Q: What does rVV10 give for TiSnTe4 [P3m1]?
A: The softest optical mode frequency at q = 0 (negative if unstable) is 15.02 cm^-1.